{"compound": "Cs7GaAs2", "space_group": "Immm, No. 71", "method": "DFT (r2SCAN)", "shear modulus of elasticity [GPa]": 1, "modulus of elasticity in tension [GPa]": 4}
{"compound": "tetrafluoromethane (CF4)", "space_group": "I-43m, No. 217", "system": "(310) slab", "method": "r2SCAN+rVV10", "γ_surf [J/m^2]": 0.06}
{"compound": "Ra6BaPt2Te2", "space_group": "P-3m1, No. 164", "system": "NSP calculation", "method": "r2SCAN+rVV10", "ρ [g/cm^3]": 6.52, "atomisation energy per atom [eV/atom]": 3.70, "total DOS at the Fermi energy [per eV per atom]": 0.368}
{"compound": "Sc2TcCu", "space_group": "P4/mmm, No. 123", "method": "DFT (r2SCAN)", "ρ [g/cm^3]": 6.15, "energy relative to competing phases [meV/atom]": 16, "atomisation energy per atom [eV/atom]": 4.80, "total DOS at the Fermi energy [per eV per atom]": 0.67}
{"compound": "K4Sr12Sn7Bi12", "space_group": "P-43n, No. 218", "method": "hybrid DFT (HSE06)", "computed bandgap [eV]": 0.80}
{"compound": "MoB2S4", "space_group": "P3m1", "method": "r2SCAN+rVV10", "ρ [g/cm^3]": 3.74, "energy relative to competing phases [meV/atom]": 14, "atomisation energy per atom [eV/atom]": 5.11}
{"compound": "fergusonite lutetium niobate", "method": "DFT (r2SCAN)", "shear modulus of elasticity [GPa]": 65, "modulus of elasticity in tension [GPa]": 172}
{"compound": "Hf4Nb2O13", "space_group": "Ima2, No. 46", "method": "hybrid DFT (HSE06)", "computed smallest direct band-gap energy E_g,dir [eV]": 3.53}
{"compound": "InMo2Se4", "space_group": "R-3m, No. 166", "method": "DFT (r2SCAN)", "formation enthalpy [eV/atom]": -0.60}
{"compound": "cattierite (cobalt disulfide)", "system": "start: PBEsol", "method": "G₀W₀@PBEsol", "G0W0/PBEsol hot-electron lifetime at 2 eV [fs]": 4.1, "electron IMFP at 2 eV from PBEsol-based G0W0 [nm]": 0.8, "hole lifetime at 2 eV (G0W0 on PBEsol) [fs]": 3.8, "hot-hole inelastic scattering length at 2 eV by G0W0 starting from PBEsol [nm]": 0.4, "electron IMFP at 5 eV from PBEsol-based G0W0 [nm]": 1.2, "ratio of majority-spin to minority-spin electron inelastic mean free paths at 2 eV (G0W0 on PBEsol)": 1.4}
{"compound": "ScTiN2", "space_group": "P63/mmc, No. 194", "method": "DFT (r2SCAN)", "formation enthalpy [eV/atom]": -1.97}
{"compound": "YSiHBrF3", "space_group": "Cmcm", "method": "an independent-particle absorption spectrum (r2SCAN, shifted to HSE06's gap)", "computed offset of the absorption edge above E_g [eV]": 0.00, "double refraction for 589 nm light": 0.330, "RI at 589 nm": 1.71}